Calculated properties

| Compound | Space group | Case | Theory | Remark | Result |
|---|---|---|---|---|---|
| Heusler Co2FeGe | Fm-3m | (110) surface, 8.0 Å film | LDA | - | net moment 1.21 μB per atom |
| C3 Hf4 N1 | Pm-3m | neutral hafnium monovacancy (V_Hf) (next to 6 C), 32-atom supercell, referenced to the pure elements | PBE | - | defect formation energy 8.10 eV |
| Bi1 Sb1 Te3 | P2/m | 2D sheet, 1-layer-thick film | MACE-MPA-0 (machine-learned potential) | doubtful: it includes the strain energy of another functional's geometry | cleavage energy 0.05 J/m² |
| Mo1 S2 Te2 W1 | P-6m2 | bromine incorporated on the sulfur sublattice (Br_S), at a (0001) biaxial strain of -1.6% (ordered structure's axes), site fraction 1/8 | PBE | - | calculated gap between filled and empty levels 0.000 eV |
| C4 Si1 Sn3 | P-43m | - | r²SCAN | - | mean electron mass 0.59 electron masses |
| O3 Pb1 Se1 | P21/m | 2D sheet, 2-layer | PBE0@PBE | - | electron affinity 1.98 eV |
| KFeSe2 (potassium iron selenide) | C2 | neutral potassium monovacancy (V_K), 32-site supercell | r²SCAN | - | mean outward shift of the defect site's first shell of neighbours 0.054 Å; largest shift of a host atom 0.201 Å |
| TaNbN (tantalum niobium nitride) | P31m | - | PBEsol | - | density of states within about 0.4 eV of the Fermi level 0.399 states/eV per atom |
| TiTaSi2 (titanium tantalum silicide) | P-6m2 | neutral tantalum monovacancy (V_Ta), 36-site supercell | PBE | - | density of states within about 0.4 eV of the Fermi level 0.567 states/eV per atom |
| La2O3 (lanthanum oxide) | P6/mmm | nitrogen incorporated on the oxygen sublattice (N_O), 1 out of 18 | SevenNet-l3i5 (machine-learned potential) | - | substitution energy 4.97 eV |
| HgTeWO6 | P-421m | - | PET-OMAD-S (machine-learned potential) | - | lowest optical phonon at the zone centre (negative if imaginary) 37.94 cm⁻¹ |
| InTe (indium telluride) | R3m | 2D sheet, 1-layer-thick film | vdW-DF-cx | - | ionization potential 5.42 eV |